Computed values

NbLaO in P-1, No. 2; r2SCAN; ρ: 7.78 g/cm3; E$_{compound}$ − E$_{competing}$ phases: 77 meV/atom; cohesive energy: 6.37 eV/atom; density of states at the Fermi level: 0.68 per eV per atom
NbSn$_3$Te$_5$ in P1, No. 1; r²SCAN+rVV10; ρ: 6.55 g/cm3; E$_{compound}$ − E$_{competing}$ phases: 19 meV/atom; cohesive energy: 3.65 eV/atom; density of states at the Fermi level: 0.27 per eV per atom